crystal; space group; system; functional; remark; barrier for electrons from ZnSe by DD-RSH-CAM [eV]; barrier for holes from ZnSe by DD-RSH-CAM [eV]; limiting barrier from ZnSe by DD-RSH-CAM [eV]
AgMg₂GaSe₄ (silver magnesium gallium selenide); I4̄2m; (110)-oriented surface, atoms: as cut, against: ZnSe; band alignment in DD-RSH-CAM (as a correction to r2SCAN); from the mean of two faces 1.0 eV apart; 0.65; -0.53; -0.53